Simulation summary

HSE06 on r²SCAN geometries gives the nearest metal to an H on metal at an O vacancy holding one H (charge +1) in In-Ga-Zn oxide (amorphous, 1:3:6 metal atomic ratio) (remark: such values missed their lab check; a learned potential made the glass; some sites include a lasting rearrangement of the glass) a maximum magnitude of C_Q(⁷¹Ga) over 13 such Ga sites of 28.8 MHz and a ⁷¹Ga NMR C_Q magnitude spread (1σ, 13 sites where that atom is Ga) of 6.8 MHz.

LAK on r²SCAN geometries predicts that the nearest metal to an H on metal at an O vacancy holding one H (charge -1; with two electrons trapped on metals) in In-Ga-Zn oxide (amorphous, 4:1:1 metal atomic ratio) (remark: such values missed their lab check; a learned potential made the glass; most sites may ionize in a larger cell; some sites aren't minima in HSE06; most sites are probably less stable than at charge +1) has a magnitude of the ⁷¹Ga quadrupole coupling constant C_Q, averaged over 4 sites where the metal is Ga of 16.6 MHz, a minimum absolute ⁷¹Ga quadrupolar coupling constant C_Q among 4 sites where that atom is Ga of 8.4 MHz, a maximum magnitude of C_Q(⁷¹Ga) over 4 such Ga sites of 29.9 MHz and a ⁷¹Ga NMR C_Q magnitude spread (1σ, 4 sites where that atom is Ga) of 10.1 MHz.